Crystal & Functional & Remark & Result \\
\hline
MoO(OH)I2* → MoOI2* + OH* on Mo(110) & harmonic transition-state theory on optB88-vdW//rev-vdW-DF2 & the same calculation in rev-vdW-DF2 missed its lab check on barriers; further bonds break past the saddle & lg(k_fwd/s⁻¹) at 200 °C 7.8; lg(k_fwd/s⁻¹) at 300 °C 8.7; lg(k_fwd/s⁻¹) at 400 °C 9.3; log10 of the site-normalized backward rate constant in s⁻¹ at unit coverages, 300 °C 6.6 \\
decomposition of surface-bound SiHSiH to 2 surface-bound SiH fragments on the Ru(10-11) facet & harmonic transition-state theory on r2SCAN+rVV10//rev-vdW-DF2 & the same calculation in rev-vdW-DF2 missed its lab check on barriers; an adsorbate has partly split & lg(k_fwd/s⁻¹) at 200 °C 4.5; lg(k_fwd/s⁻¹) at 300 °C 5.9; lg(k_fwd/s⁻¹) at 400 °C 7.0 \\